* monoclinic HfO₂, S_O-Sc_Hf pair: HSE06 hybrid DFT (remark: a level of S_O–Sc_Hf may be missing) metastable transition level above valence band (+4/+3) 0.71 eV, metastable transition level below conduction band (+4/+3) 4.97 eV, metastable transition level above valence band (+3/+2) 2.13 eV, metastable transition level below conduction band (+3/+2) 3.56 eV, metastable transition level above valence band (+2/+1) 1.27 eV, metastable transition level below conduction band (+2/+1) 4.42 eV
* α-GaN, Ge_Ga-Fᵢ pair: HSE06 hybrid DFT metastable transition level above valence band (+2/+1) 0.24 eV, metastable transition level below conduction band (+2/+1) 2.96 eV, metastable transition level above valence band (+1/0) 0.18 eV, metastable transition level below conduction band (+1/0) 3.01 eV
* α-quartz SiO₂, Zr_Si-Naᵢ pair: r2SCAN meta-GGA (remark: the host may rearrange around Zr_Si–Na_i(-1)) metastable transition level above valence band (0/-1) 5.32 eV
* InGaZnO₄ (P2/m), N_O-V_Zn pair, an ordered alloy: r2SCAN meta-GGA (remark: the host may rearrange around N_O–v_Zn(0); N_O–v_Zn can rearrange into a lower defect) metastable transition level above valence band (0/-1) 1.58 eV
* tetragonal rutile SnO₂, point defect C_O: PBE0 (remark: C_O(+4) may not be converged; the host may rearrange around C_O(+4)) metastable transition level above valence band (+5/+4) 1.31 eV
* zincblende ZnS, V_S-V_Zn pair: HSE06 hybrid DFT (remark: the host may rearrange around v_S–v_Zn(+2)) metastable transition level above valence band (+2/+1) 0.40 eV, metastable transition level below conduction band (+2/+1) 2.97 eV
* Si₂N₂O (Cmc2₁), point defect O_N: PBE0 (remark: some electrons of O_N(-3) may be the host's own) metastable transition level above valence band (-2/-3) 6.40 eV
* ordered Hf₀.₅Zr₀.₅O₂ (Pc), F_O-Si_Hf pair, an ordered alloy: r2SCAN meta-GGA (remark: some electrons of F_O–Si_Hf(-3) may be the host's own) metastable transition level above valence band (-3/-4) 4.73 eV